Computed values

We ran DFT-r2SCAN on the silver magnesium fluoride AgMgF3 (R-3c, #167) and found that its distance to the next valence band is 0.00 eV.

When Ca3Zn2Al7 intermetallic (R-3m, #166) is calculated with DFT-r2SCAN, the field gradient Vzz (Zn) is -3.61 ×10²¹ V/m², the field gradient's asymmetry (Zn) is 0.00, the quadrupole coupling size (Zn) is 10.7 MHz and the highest NQR line (Zn) is 3.20 MHz.

We ran DFT-HSE06 on PuSO7Te (P2_1/c, #14) and found that its theoretical least direct gap is 3.11 eV.

When Y3AuIn3 intermetallic (C2/m, #12) is calculated with DFT-r2SCAN, the states at the Fermi level per eV per atom of its element (Y 4d) is 0.74, the states at the Fermi level per eV per atom of its element (Au 5d) is 0.077, the states at the Fermi level per eV per atom of its element (In 5s) is 0.018 and the states at the Fermi level per eV per atom of its element (In 5p) is 0.26.

We ran DFT-HSE06 on TcCoO4Cl (P-1, #2) and found that its theoretical least direct gap is 2.54 eV.

When Hf4Sc2C3S3 (C2/c, #15) is calculated with DFT-r2SCAN, the theoretical band gap is 0.00 eV.

When β-NaLiSO4 (P31c) is calculated with DFT-r2SCAN, the formation energy is -2.01 eV per atom.

When Ti4MoBi intermetallic (C2/m, #12) is calculated with DFT-r2SCAN, the bulk modulus is 130 GPa.